* Au4GaSc2Zn in P4/mmm, No. 123, lattice fixed to that of Sc2Rh4ZnGa: HSE06 near-Fermi-level density of states (DOS, window half-width ≈ 0.2 eV) 0.330 states/eV per atom
* Se5TeTi3 in P3m1, No. 156: rVV10 bulk modulus B0 37 GPa
* Ag2AlInS2Se2 in P1, No. 1: r2SCAN+SOC conduction-band effective mass 0.16 m_0
* Al7GaP8 in P3m1, No. 156: r2SCAN+rVV10 V/N 20.4 Å3/atom
* WMoVCrC2 in P4mm, on the lattice of NbMoVCrC2: HSE06 near-Fermi-level density of states (DOS, window half-width ≈ 0.2 eV) 0.388 states/eV per atom
* Hf2Se6Sn in P-3m1, No. 164, under biaxial strain of +0.5% in the (0001) plane: HSE06+D3 lattice strain perpendicular to the (0001) planes -0.204 %
* Cr3V in Immm, No. 71: revTPSS (remark: doubtful: it includes the strain energy of another functional's geometry) formation energy per atom -0.04 eV atom⁻¹
* 2H-AsIn, uniaxial strain ε = +2% along [11-20]: vdW-DF3-opt2 energy difference ΔE with respect to the unstrained lattice 2.108 meV atom⁻¹, uniaxial stress (tension positive) 1.243 GPa
* Al2AsSb in P3m1, No. 156, under biaxial strain of +1% in the (0001) plane: r2SCAN energy difference ΔE with respect to the unstrained lattice 2.310 meV atom⁻¹, average in-plane normal stress (+ tensile, − compressive) 1.405 GPa
* Al4GeSiY2Zn2 in Amm2, No. 38: PBEsol near-Fermi-level density of states (DOS, window half-width ≈ 0.2 eV) 0.481 states/eV per atom
* PtS2Se2Ti in P-3m1, No. 164, P = 6 GPa: PBEsol+DMFT long-time d-shell moment in the paramagnet (maximum over sites) 0.098 μB, maximum instantaneous local moment of a d shell 1.491 μB, quasiparticle mass renormalisation 1.081
* AsLa2Te in R-3m, No. 166, (11-20) in-plane biaxial strain of +1%, no out-of-plane cell relaxation: r2SCAN lowest q = 0 optical phonon frequency ν_opt (minus sign if imaginary) 92.63 cm⁻¹